1. CrZn6 in Fm-3m, #225: r2SCAN shear modulus 49.4 GPa, Young's modulus 124 GPa, Poisson ratio 0.25, density 6.90 g/cm³, hydrostatic bulk modulus 83.6 GPa, universal anisotropy index 0.71
2. LaNb3O9 in C2, #5: r2SCAN electron mass (at 19° from a) 45 m_e, electron mass (across that direction) 0.51 m_e
3. Ca2PtSi3 in P6/mmm: r2SCAN permittivity at 633 nm (ε1) 7.7, permittivity at 633 nm (ε2) 9.5
4. BaMgRuP in P4/nmm, #129: r²SCAN+rVV10 absorption of a small sphere in water (400 to 700 nm) 25 μm²/μm³, absorption of a small sphere in water (700 to 1350 nm) 8.5 μm²/μm³
5. La2Zn3GaAl4 in P-4m2: r2SCAN shear modulus 46.1 GPa, Young's modulus 115 GPa, Poisson ratio 0.25, density 5.42 g/cm³, hydrostatic bulk modulus 77.7 GPa, universal anisotropy index 0.38
6. ordered Rb0.5K0.5Se in P-62m, #189: r²SCAN+rVV10 shifted to the HSE06 gap calculated onset above band gap 2.27 eV, onset of direct absorption at 10 per μm 4.33 eV, direct absorption at 589 nm 0.00 per μm, efficiency of an ideal solar cell 0.5 μm thick by direct absorption 4.9 %
7. ordered CaGa1.5Al2.5 in Ibam, #72: r2SCAN unscreened plasma energy of free electrons 3.92 eV, least unscreened plasma energy over polarisations 2.62 eV, lowest plasmon 13.56 eV, sunlight absorbed by an opaque piece 40 %, daylight through a 10 nm film 13 %, width of hyperbolic range 0.00 eV
8. K2NaInH6 in Fm-3m, #225: HSE06 calculated band gap 2.21 eV
9. Np(OH)2Cl in P21/m, #11: r²SCAN shifted to the HSE06 gap refractive index at long wavelengths 1.86, electronic permittivity 3.47, refractive index at 589 nm 1.89, birefringence at long wavelengths 0.055, birefringence at 589 nm 0.065, Abbe number 37
10. Sr12Au6In in Im-3: r2SCAN states at Fermi level with spin-orbit coupling 0.74 per eV per atom
11. Rb2NaNp3O12 in R-3m, #166: r2SCAN r2SCAN gap without the coupling 1.20 eV
12. C18H2BrClF10 in P-1: r²SCAN+rVV10 energy above hull 308 meV/atom, cohesive energy 5.40 eV/atom, density 2.14 g/cm³
13. HfCu4ZnAl2 in R-3m: r2SCAN quadrupole coupling size (Zn) 1.91 MHz, highest NQR line (Zn) 0.572 MHz, field gradient Vzz (Al) 1.74 ×10²¹ V/m², field gradient's asymmetry (Al) 0.00, quadrupole coupling size (Al) 6.17 MHz, highest NQR line (Al) 1.85 MHz
14. Pd4Pt2Sn in C2/m, #12: r2SCAN absorption of a small sphere in water (400 to 700 nm) 17 μm²/μm³, absorption of a small sphere in water (700 to 1350 nm) 3.3 μm²/μm³
15. Ca2RuIrGe2 in Ibam, #72: r2SCAN states at Fermi level with spin-orbit coupling 0.53 per eV per atom
16. Ba4Pu3MoO12 in Im-3m, #229: r2SCAN energy of formation -3.10 eV per atom
17. Sc4Pt3In in P4/mmm: r2SCAN states at the Fermi level 0.52 per eV per atom
18. K3Y3SnS8 in R-3m, #166: r²SCAN+rVV10 electrons per atom (filled shells, K 3p) 6.0, band centre from the valence band top (filled shells, K 3p) -12.66 eV, electrons per atom (filled shells, Y 4d) 1.7, electrons per atom (filled shells, Sn 5s) 1.2, band centre from the valence band top (filled shells, Sn 5s) -7.16 eV, electrons per atom (filled shells, Sn 5p) 1.9
19. MgIn5Se8 in F-43m, #216: r²SCAN+rVV10 states at the Fermi level 0.20 per eV per atom
20. Pt2Zn in I4/mmm: r2SCAN states at the Fermi level per eV per atom of its element (Pt 5d) 0.39, states at the Fermi level per eV per atom of its element (Zn 3d) 0.011
21. Hf6Al2N in Fm-3m: r2SCAN states at the Fermi level per eV per atom of its element (Hf 5d) 1.18, states at the Fermi level per eV per atom of its element (Al 3p) 0.19, states at the Fermi level per eV per atom of its element (N 2p) 0.18
22. BaSn3S4 in Pm: r²SCAN+rVV10 electron density of states mass 0.76 m_e, effective density of conduction states at 300 K 1.7e+19 per cm³, distance to the next conduction band 0.25 eV, hole mass 0.44 m_e, hole density of states mass 0.71 m_e, effective density of valence states at 300 K 1.5e+19 per cm³
23. Mg2MoO4(SeO3) in P21, #4: r2SCAN mean electron mass 15.00 electron masses
24. PdNF in P-1, #2: r²SCAN+rVV10 elastic constant (C11) 48.5 GPa, elastic constant (C12) 62.1 GPa, elastic constant (C13) 33.5 GPa, elastic constant (C22) 123 GPa, elastic constant (C23) 55.8 GPa, elastic constant (C33) 122 GPa
25. Sc2Ir2O7 in Fd-3m, #227: HSE06 sizes of the largest moments within atomic spheres (Ir) 0.53 μB
26. La3CoAlS7 in P63, #173: r2SCAN mean Bader basin volume (La) 20.8 Å³, mean Bader basin volume (Co) 10.9 Å³, mean Bader basin volume (Al) 4.9 Å³, mean Bader basin volume (S) 27.9 Å³
27. CH3NH3C4H5O6 in P1, #1: r²SCAN+rVV10 calculated band gap 4.79 eV
28. TiVO4 in Cmmm, #65: r²SCAN+U elastic constant (C11) 513 GPa, elastic constant (C12) 23.4 GPa, elastic constant (C13) 187 GPa, elastic constant (C22) 505 GPa, elastic constant (C23) 178 GPa, elastic constant (C33) 480 GPa
29. Hf2Ir in I4/mcm, #140: r2SCAN states at Fermi level with spin-orbit coupling 0.86 per eV per atom, cohesive energy with spin-orbit coupling 6.91 eV/atom
30. Nb4FeSi in P4/mcc: r2SCAN largest spin moment within a sphere 1.86 μB
31. Zr6CoPd2 in P-62m, #189: r2SCAN energy of formation -0.33 eV per atom
32. C14H14ClNO4 in P-1: r²SCAN+rVV10 hole mass (at 5° from a) 6.1 m_e